Q: What does r2SCAN molecular dynamics give for one impact of a neutral 5 eV F atom on clean Cu(111) surface (normal incidence, impact parameters 0.71 Å and 1.90 Å to two topmost Cu atoms, T = 0 K, at maximum force on the projectile) (remark: the total energy wasn't well conserved; one trajectory, not a mean)?
A: The projectile kinetic energy Ek is 2.41 eV.

Task: estimate the r2SCAN molecular dynamics result for one impact of a neutral 25 eV He atom on bare W(100) (incident along the normal, on a line that passes 1.45 Å from W at the top and 1.70 Å from W at the top, slab at 0 K, depths below the host's highest atom, negative above it) (remark: one trajectory, not a mean).
Answer: projectile KE after 0.4 fs 24.94 eV, projectile KE after 2.3 fs 24.77 eV, projectile KE after 4.1 fs 24.36 eV, projectile KE after 6 fs 23.37 eV, projectile KE after 8 fs 20.74 eV and projectile KE after 10.1 fs 17.64 eV

Q: What does r2SCAN molecular dynamics give for one impact of a neutral 5 eV F atom on bromine-terminated silicon (100) in the 2×1 reconstruction (one Br at each end of every dimer) (vertical incidence, aimed 0.1 Å from the highest Si, line passing 0.77 Å from an Br at z = +2.1 Å and 0.10 Å from an Si at z = 0 (z up from the top), slab 0 K, depth below the host's top atom, negative above) (remark: one trajectory, not a mean)?
A: The projectile KE after 51.2 fs is 3.33 eV, the projectile KE after 62 fs is 3.18 eV, the projectile KE after 73.6 fs is 2.76 eV, the projectile KE after 85.1 fs is 3.13 eV, the projectile KE after 107.8 fs is 2.95 eV and the projectile KE after 119.3 fs is 2.90 eV.

Q: What does r2SCAN molecular dynamics give for one impact of a neutral 50 eV Ar atom on hydroxylated α-Al2O3(0001), with 15.3 bridging OH per nm² (incident along the normal, on a line that passes 1.44 Å from H 0.8 Å above the top and 0.95 Å from O at the top, slab at 0 K, depths below the host's highest atom, negative above it) (remark: the total energy wasn't well conserved; one trajectory, not a mean)?
A: The projectile KE after 25.1 fs is 21.49 eV, the projectile KE after 32 fs is 17.30 eV, the projectile KE after 114.1 fs is 0.76 eV, the projectile KE after 177.3 fs is 2.36 eV, the projectile KE after 211.5 fs is 2.98 eV and the projectile KE after 260.9 fs is 3.06 eV.

Q: What does r2SCAN molecular dynamics give for one impact of a neutral 15 eV Ar atom on chlorinated m-HfO2(-111) with 2.3 terminal Cl and 6.9 bridging Cl per nm² (incident along the normal, aimed at a point 0.1 Å from the highest atom, which is Cl, on a line that passes 0.07 Å from Cl 2.1 Å above the top and 0.70 Å from Hf 0.2 Å below the top, slab at 0 K, depths below the host's highest atom, negative above it) (remark: the total energy wasn't well conserved; one trajectory, not a mean)?
A: The projectile KE after 1.3 fs is 15.01 eV, the projectile KE after 8.9 fs is 14.91 eV, the projectile KE after 16.6 fs is 13.83 eV, the projectile KE after 26.1 fs is 6.54 eV, the projectile KE after 29.8 fs is 3.06 eV and the projectile KE after 64.9 fs is 0.62 eV.

Task: estimate the r2SCAN molecular dynamics result for one impact of a neutral 25 eV Xe atom on amorphous SiO2 with 4.1 Si-CH3 per nm² (along the normal, aimed 0.1 Å from the highest Si atom, closest distance of the line 1.28 Å to H 1.7 Å above the top and 1.40 Å to C 0.8 Å above the top, with the slab at 0 K, depths taken from the host's highest atom, positive beneath, negative above) (remark: the total energy wasn't well conserved; one trajectory, not a mean; a learned potential made the glass).
Answer: projectile KE after 64.3 fs 9.50 eV, projectile KE after 74.8 fs 3.85 eV, projectile KE after 155.8 fs 0.26 eV, projectile KE after 236.5 fs 0.92 eV, projectile KE after 357.6 fs 1.43 eV and projectile KE after 438.6 fs 1.56 eV

Q: What does r2SCAN molecular dynamics give for one impact of a neutral 25 eV H atom on rearranged form of amorphous Si3N4 with F and NH (incident along the normal, on a line that passes 1.77 Å from H 0.7 Å above the top and 1.30 Å from N at the top, slab at 0 K, depths below the host's highest atom, negative above it) (remark: the total energy wasn't well conserved; one trajectory, not a mean; a learned potential made the glass)?
A: The projectile KE after 5.7 fs is 9.16 eV, the projectile KE after 6.2 fs is 11.36 eV, the projectile KE after 18 fs is 23.00 eV, the projectile KE after 31 fs is 21.72 eV, the projectile KE after 44.4 fs is 20.12 eV and the projectile KE after 58.4 fs is 17.73 eV.

Q: What does r2SCAN molecular dynamics give for one impact of a neutral 50 eV Ar atom on bare TiN(100) (incident at 75° from the normal, on a line that passes 1.63 Å from N at the top and 1.45 Å from Ti 0.2 Å below the top, slab at 0 K, depths below the host's highest atom, negative above it) (remark: one trajectory, not a mean)?
A: The projectile KE after 152 fs is 45.46 eV.